Formula & Symmetry & Case & Method & Remark & Computed bandgap [eV] & expt. \\
\hline
monoclinic Y$_6$As$_5$S & C2/m & +3% isotropic strain within the (001) plane & SCAN+rVV10 & - & 0.00 & - \\
orthorhombic Fe$_5$Ru$_4$Si$_3$ & Imm2 & using the Fe$_5$Co$_4$Si$_3$ cell parameters & PBEsol & - & 0.00 & - \\
Ca3La6BC2Sn3 & C2/m & - & optB88-vdW & - & 0.00 & - \\
orthorhombic Cu$_2$Ag$_3$Sn & Cmmm & - & PBEsol & - & 0.00 & - \\
rhombohedral Hg$_3$SnZnTe$_5$ & R3m & using the Pb$_3$SnZnTe$_5$ cell parameters & HSE06 & doubtful: a control may not isolate what it is meant to, or may not be quite as described & 0.00 & - \\
monoclinic Fe$_2$Pt$_5$Ni$_3$ & C2/m & uniaxial strain ε = +2% along [010] & r2SCAN & - & 0.00 & - \\
rhombohedral CsSe$_3$Cl & R3m & - & HSE06@PBE & - & 2.13 & - \\
CuIn5 & P4/mmm & -4.5% biaxial strain in the (100) plane, other dimensions held & HSE06 & - & 0.00 & - \\
tetragonal MgTe & P4$_2$/mnm & +1% uniaxial deformation along [100], cell otherwise fixed & RS-DDH & doubtful: the k-points may have missed a band edge, or a crossing of bands & 3.54 & unstrained MgTe (phase not stated): band gap 3.49 eV \\
Ti6PtIn & Pm-3 & - & HSE06 & - & 0.00 & - \\
triclinic C$_{24}$H$_{18}$N$_6$ & P-1 & under biaxial strain of +2.4% in the (010) plane, other dimensions fixed & r2SCAN+D3(BJ) & - & 0.20 & - \\
hexagonal SrTa$_4$O$_{11}$ & P6$_3$22 & pressure: 16 GPa & TASK & - & 4.90 & - \\
Sr5Ag & P4/mmm & -2% biaxial strain in the (100) plane & HSE06 & - & 0.00 & - \\
orthorhombic Mg$_2$MoS$_5$ & Cmcm & pressure: 15 GPa & r2SCAN & - & 0.00 & - \\
monoclinic Ga$_2$Sc$_3$N$_5$ & C2/m & using the Ga$_2$Al$_3$N$_5$ cell parameters & HSE06 & - & 1.92 & - \\
orthorhombic InGaBi$_2$ & Pmm2 & using the InGaSb$_2$ cell parameters & HSE06 & - & 0.00 & - \\